First-principles data

* a-SiO2 slab with 4.1 surface OH per nm², W(CO)6 adsorbed, surface cell area 1.45 nm²: transition-state theory on ωB97M-V//r2SCAN+rVV10 (remark: not checked against measurements; one patch of a glass that a learned potential made; the slab has a lower form) Arrhenius E_des for intact molecular desorption at 250 °C 0.68 eV, log10(k_des/s⁻¹) for molecular desorption at 150 °C 9.5, log10(k_des/s⁻¹) for molecular desorption at 250 °C 11.1, log10(k_des/s⁻¹) for molecular desorption at 350 °C 12.1, log10(k_des/s⁻¹) for molecular desorption at 450 °C 12.9
* corundum (alumina), interstitial copper (Cu_i), charge 0, spin 1/2, about C1 symmetry, nucleus: Cu with 6 O at 2.01 to 2.35 Å and 2 Al at 2.12 to 2.28 Å, part of the defect, 2.12 Å from the atom with the most spin: DD-PBE0 on HSE06 geometries (remark: transition-metal guests' couplings missed their lab check; this charge is never the stable one) Fermi contact contribution to the ⁶³Cu hyperfine coupling 2681 MHz, axial hyperfine parameter b of copper-63 (A∥ = a_iso + 2b) 72.7 MHz
* the gas-phase ion-pair formation e⁻ + Si(NSi2H6) → Si⁻ + NSi2H6⁺ (rearranged) + e⁻: ωB97M-V//ωB97X-D3(BJ) (remark: not checked against measurements) thermochemical threshold at 0 K 8.99 eV
* clean Si(001)-2×1, band of the twist of SiH2 bonded to two Si (mixed with the motion of the slab's own bonds; one mode per cell) at the reacting site after the step SiH2(g) → SiH2* (at the two atoms of one dimer (bare Si and bare Si)), 2.4 nm² cell: rev-vdW-DF2 (remark: not checked against measurements; the product may have lower forms) integrated IR absorption intensity per cell, polarised along the surface normal 0.0 km/mol
* EtCp adsorbed on Ru(0001): rev-vdW-DF2 (remark: this method missed its lab check) formation energy ΔE_f with respect to gaseous CH4 and H2 4.53 eV
* HF + Y(OH)2(OSi(OH)3)(H2O) → Si(OH)4 + YF(OH)2(H2O) in aqueous solution, undissociated solutes at 1 mol L⁻¹ in pure water, no explicit solvent molecules: ωB97M-V/SMD//B3LYP-D4 (remark: checked against only a few measurements; the continuum hydrates HF too weakly) G(products) − G(reactants) at 25 °C -46.4 kJ mol⁻¹, electronic reaction energy -28.9 kJ mol⁻¹
* Fe adatom defect in free-standing monolayer MoS2 (2H phase): hybrid DFT (HSE06) (remark: such sites, shapes and spins missed their lab check) spin magnetic moment per supercell, charge state +2 4 Bohr magnetons, shortest Fe–S bond length, charge state +2 2.31 angstrom, h_Fe above the outer atomic plane (q = +2) 1.38 angstrom, Bader net charge on iron in charge state +2 1.16 e, spin magnetic moment per supercell, charge state +1 3 Bohr magnetons, shortest Fe–S bond length, charge state +1 2.31 angstrom
* two-atom system of uncharged O and Mg in free space, energies in the center-of-mass system, collision at zero impact parameter, lowest state found: scalar-relativistic ωB97M-V (remark: not checked against measurements) apsis of the collision at 1 eV 1.372 angstrom, apsis of the collision at 3 eV 1.302 angstrom, apsis of the collision at 10 eV 1.159 angstrom, apsis of the collision at 30 eV 0.959 angstrom, apsis of the collision at 100 eV 0.674 angstrom, apsis of the collision at 300 eV 0.4763 angstrom
* normal spinel magnesium aluminate, beryllium substitutional on aluminum (BeAl), under the most favourable growth conditions for the dopant, Δμ_Be = -4.85 eV and Δμ_Al = -6.77 eV relative to the elemental phases: r2SCAN with HSE06 band edges (remark: not checked against measurements) formation energy in the -1 charge state with the Fermi level at the valence band maximum 4.92 eV, energy of defect formation with the Fermi level at the gap centre 1.33 eV
* zinc-blende silicon carbide, molybdenum substitutional on silicon (MoSi), q = +2, defect density 1×10²⁰ cm⁻³, without phonon-carrier scattering: PBEsol (partly with r2SCAN force constants) + T-matrix and Boltzmann transport (remark: the same calculation in r2SCAN missed its lab check on dopants that give free carriers; the defect's scattering is probably a little low; from a small supercell, whose images affect the defect strongly) mean defect-induced phonon scattering rate at 2 THz 0.83 ns⁻¹, mean defect-induced phonon scattering rate at 3 THz 6.3 ns⁻¹, mean defect-induced phonon scattering rate at 4 THz 46 ns⁻¹, mean defect-induced phonon scattering rate at 6 THz 260 ns⁻¹, mean defect-induced phonon scattering rate at 8 THz 110 ns⁻¹, mean defect-induced phonon scattering rate at 12 THz 100 ns⁻¹
* a free-standing (100) film of 6 cation layers cut from antipolar orthorhombic (Pbca) Hf0.5Zr0.5O2, indexed on a 10.0 × 5.2 × 5.1 Å cell, Hf and Zr in alternate planes, with 1 × (O replaced by 2 F) on each face per 27 Å² cell: r2SCAN+rVV10 (remark: not checked against measurements; the k-mesh can miss a band edge) average bulk-based EA of the two surfaces 4.54 eV
* As in place of one Cu atom 2.5 Å below the Cu(110) surface: r2SCAN+rVV10 on rescaled rev-vdW-DF2 geometries (remark: the same calculation in rev-vdW-DF2 missed its lab check on pure metals) substitutional incorporation energy (As source: gaseous AsH3 minus 3/2 H2, Cu sink: crystalline Cu) -0.28 eV, E_segr from a like site at 3.7 Å depth to this site (negative if exothermic) 0.03 eV
* amorphous AlN, one Ar atom, at one cell's bottleneck, centred 1.41 Å from the nearest atom of the undisturbed glass, closest contact Ar to Al 2.11 Å: r2SCAN on r2SCAN+rVV10 geometries (remark: not checked against measurements; a learned potential made the glass; bonds of the glass change; one of the path's saddles is unconfirmed, so the barrier may be too low; a lower path may be missing) E_a for permeation (highest transition state on the easiest route through the glass vs. the free gas) 6.88 eV, diffusion barrier (highest point on the lowest-barrier path through the glass, relative to the lowest-energy site) 4.94 eV
* a-InGaZnO (In:Ga:Zn = 1:1:4), O atom (bonded to 1 In and 3 Zn at 1.94 to 2.18 Å), sample 3, generated by quenching, no defect introduced: DFT (r2SCAN) (remark: such values missed their lab check; a learned potential made the glass) ¹⁷O quadrupole coupling C_Q (eQV_zz/h) 2.27 MHz, asymmetry η_Q of the quadrupole coupling tensor 0.85
* InGaZnO4 (amorphous, quench rate = 270 K/ps), Ga atom (bonded to 4 O; to 5 O without the defect; 2.07 Å from the defect) at an O vacancy (charge +2; the missing O was bonded to 2 Ga and 1 Zn; nearest metals Ga at 2.1 Å, Ga at 2.7 Å, Zn at 2.7 Å, Ga at 3.4 Å and Zn at 3.9 Å): HSE06 on r2SCAN geometries (remark: such values missed their lab check; a learned potential made the glass) ⁷¹Ga quadrupole coupling constant (C_Q) 10.8 MHz
* Hf2CuSb3 (P-4m2, #115), cell and coordinates from the r²SCAN meta-GGA: DFT (r2SCAN) average Fermi velocity 5.70 ×10⁵ m/s
* the gas-phase reaction Zr(NMe2)3(O2CH) → ZrH(NMe2)3 + CO2: PBE0-D3(BJ) imaginary frequency of the transition state (absolute value) 184 cm⁻¹, r‡(C···H), breaking 2.010 angstrom, r‡(Zr···O), breaking 2.597 angstrom, d(Zr-H) of the forming bond in the transition state 1.940 angstrom
* gaseous SeOF3, name: trifluorooxoselenium: ωB97M-V//ωB97X-D3(BJ) F 2p contribution to the orbital from which the electron is removed in vertical ionisation 48 %, Se 4s contribution to the orbital from which the electron is removed in vertical ionisation 20 %, Se 4p contribution to the orbital from which the electron is removed in vertical ionisation 16 %, O 2p contribution to the orbital from which the electron is removed in vertical ionisation 13 %, √⟨r²⟩ of the orbital emptied upon vertical ionization 1.6 angstrom
* OsSi (Pm-3m), interstitial O: RPBE + defect scattering theory (remark: not checked against measurements; spin-orbit coupling would change it) dρ_0/dc (c → 0) 24.1 μΩ cm per at.%
* BN (F-43m), Sb on B's site: DD-RSH-CAM E(+2/+1) - E_VBM 4.45 eV, E_CBM - E(+2/+1) 2.09 eV, E(+1/0) - E_VBM 5.19 eV, E_CBM - E(+1/0) 1.35 eV
* formation of cyclo[C(CH3)CH2CH2CH2CH2CH]* and H* from cyclo[C(CH3)CH2CH2CH2CH2CH2]* on the Mo(110) facet: RPBE//rev-vdW-DF2 (remark: not checked against measurements) reaction energy with each species adsorbed separately -0.51 eV
* Pd-adatom defect on free-standing monolayer PdSe2 in the pentagonal phase: r2SCAN+rVV10 (remark: such values missed their lab check) E(+1/0) - E_VBM -0.18 eV, E_CBM - E(+1/0) 1.79 eV, charge-state transition energy E(+1/0) on the absolute vacuum scale -5.80 eV, E(0/-1) - E_VBM 1.30 eV, E_CBM - E(0/-1) 0.31 eV, charge-state transition energy E(0/-1) on the absolute vacuum scale -4.31 eV
* gas-phase reaction InMe2(OiPr) → InHMe2 + Me2CO: CCSD(T)//PBE0-D3(BJ) (remark: not checked against measurements) 298 K reaction enthalpy 99.3 kJ mol⁻¹
* bare W(110), bis(tert-butylimido)bis(dimethylamido)molybdenum adsorbed on a full inhibitor layer of ethanol (bound by EtOH → C2H5O* + ½ H2; 6.7 per nm²), 1.48 nm² cell: transition-state theory on rev-vdW-DF2//r2SCAN+rVV10 (remark: not checked against measurements; with estimated vibrations) log10(k_des/s⁻¹) for molecular desorption at 150 °C 12.6